Simulation summary

amorphous Si3N4 with 4.3 NH2 and 4.3 NH per nm², reaction N-H* + HfCp2Cl2 → N-Hf(C5H5)2Cl* + HCl (HfCp2Cl2 = dichlorobis(cyclopentadienyl)hafnium) at a full inhibitor layer of acetic acid (bound by AcOH + NH2* → C2H3O2* + NH3; 4.3 per nm²), 1.16 nm² cell / optB88-vdW//r²SCAN+rVV10 (remark: not checked against measurements; a spectator ligand has slipped on or left its metal; its edge-sharing tetrahedra may be unusually reactive; one patch of a glass that a learned potential made; the slab has a lower form) / reaction energy to the adsorbed products, relative to the separated reactants: 2.32 eV
Si(100)-(2×1), with one H on each dimer atom, reaction Si-H* + Mo(MeCp)(CO)2(NO) → Si-Mo(CO)2(NO)* + MeCpH (Mo(MeCp)(CO)2(NO) = dicarbonyl(methylcyclopentadienyl)(nitrosyl)molybdenum), 1.18 nm² cell / r²SCAN+rVV10 (remark: not checked against measurements) / reaction energy to the adsorbed products, relative to the separated reactants: 0.86 eV / energy of the separated products relative to the separated reactants: 1.69 eV / byproduct desorption energy, E_des: 0.83 eV
Al(CH3CH(CH2)CH3)2(Cp)* → Al(CH3CH(CH2)CH3)(Cp)* + CH3CH(CH2)CH3* on the Al/Rh-terminated RhAl(110) surface / optB88-vdW//rev-vdW-DF2 (remark: this method puts whole depositions too far uphill) / reaction energy at infinite separation of the adsorbed species: -0.16 eV
splitting of SiH3SiH2SiH2* into SiH2SiH2* and SiH3* on the TaSi2(10-12) surface with silicon as the outermost layer / optB88-vdW//rev-vdW-DF2 (remark: not checked against measurements; an adsorbate has partly split) / reaction energy at infinite separation of the adsorbed species: -0.75 eV
a-Ta2O5 (4.7 OH/nm²), reaction O-H* + Mo(cht)(CO)3 → O-Mo(CO)3(cht·H)* (Mo(cht)(CO)3 = tricarbonyl(cycloheptatriene)molybdenum), 1.27 nm² cell / rev-vdW-DF2//r²SCAN+rVV10 (remark: not checked against measurements; one patch of a glass that a learned potential made; the slab has a lower form) / reaction energy to the adsorbed products, relative to the separated reactants: -0.77 eV
hydrogen-free a-SiOC containing 9 at.% carbon (Si42C10O64 cell), reaction Si-O + HCl → Si-Cl + H-O of one molecule with one Si-O bond, at one 1.66 Å bond picked as typical, with the attacked Si bonded to 3 O and 1 C, and the leaving O to 2 Si at an angle of 129° to the bond / PBE0-D3(BJ) on r²SCAN+rVV10 geometries (remark: the same calculation in r2SCAN+rVV10 missed its lab check on reaction energies; the glass is a bond-switching model) / product-state energy with the free molecule plus empty glass as the zero of energy (negative = more stable): 1.14 eV
bare noncrystalline Al2O3, reaction [C4H12NSi]* + Hf(NMe2)4 → NMe2* + [C4H12NSi]Hf(NMe2)3* (Hf(NMe2)4 = tetrakis(dimethylamido)hafnium) at a full inhibitor layer of (dimethylamino)trimethylsilane (bound by SiMe3(NMe2) → SiC4H12N* + CH3*; 0.9 per nm²), 1.11 nm² cell / r²SCAN+rVV10 (remark: not checked against measurements; one patch of a glass that a learned potential made) / reaction energy to the adsorbed products, relative to the separated reactants: -0.98 eV
methylated amorphous SiO2 (a model of SiOCH), with 2.8 Si-CH3 and 1.4 OH per nm², reaction O-H* + Ru(chd)(CO)3 → O-Ru(CO)3(chd·H)* (Ru(chd)(CO)3 = tricarbonyl(1,3-cyclohexadiene)ruthenium) at a full inhibitor layer of butylphosphonic acid (bound by BuPO3H2 + OH* → PC4H10O3* + H2O; 0.7 per nm²), 1.45 nm² cell / optB88-vdW//r²SCAN+rVV10 (remark: not checked against measurements; one patch of a glass that a learned potential made; the slab may have a lower form) / reaction energy to the adsorbed products, relative to the separated reactants: 1.48 eV
a-HfO2 (6.7 OH/nm²), reaction [C6H6N]* + HfCp2Cl2 → Cl* + [C6H6N]Hf(C5H5)2Cl (HfCp2Cl2 = dichlorobis(cyclopentadienyl)hafnium) at a full inhibitor layer of aniline (bound by aniline + OH* → C6H6N* + H2O; 4.2 per nm²), less one molecule per cell,, 1.19 nm² cell / optB88-vdW//r²SCAN+rVV10 (remark: not checked against measurements; one patch of a glass that a learned potential made) / reaction energy to the adsorbed products, relative to the separated reactants: -1.06 eV / energy of the separated products relative to the separated reactants: 0.49 eV
reaction Ti(CH3CH(CH3)O)2* → Ti(CH3CH(CH3)O)(CH3C(CH3)O)* + H* on Al-terminated Al3Ti(110) / RPBE//rev-vdW-DF2 (remark: this method puts whole depositions too far uphill; the program warned about an electronic state) / reaction energy at infinite separation of the adsorbed species: 0.90 eV
dissociation of adsorbed CH3CHO into adsorbed CH3CO and H on Ru(10-15) / r²SCAN+rVV10//rev-vdW-DF2 (remark: not checked against measurements) / reaction energy at infinite separation of the adsorbed species: -0.32 eV
bare Cu(111) surface, reaction RuO4 → RuO3* + O* at a full inhibitor layer of 2,2,6,6-tetramethyl-3,5-heptanedione (enol) (bound by Hthd → C11H19O2* + ½ H2; 1.3 per nm²), 1.48 nm² cell / rev-vdW-DF2//r²SCAN+rVV10 (remark: not checked against measurements; the inhibitors move aside, over an unknown barrier) / reaction energy to the adsorbed products, relative to the separated reactants: -2.42 eV